DFT results

Formula	Case	Functional	Remark	Result
amorphous Al2O3 with 7.2 OH per nm²	reaction O-H* + ZnEt2 → O-ZnEt* + C2H6 (first ligand exchange), 1.11 nm² cell	r²SCAN+rVV10	one patch of a glass that a learned potential made	d_Zn-O (new bond, final state) 1.95 Å
4H-SiC(0001) with a monolayer of OH bonded atop the surface Si atoms, one per Si	reaction O-H* + ZnEt2 → O-ZnEt* + C2H6 (first ligand exchange), 0.98 nm² cell	r²SCAN+rVV10	on the hexagonally stacked one of this polytype's two terraces	d_Zn–O (newly formed bond, final state) 1.86 Å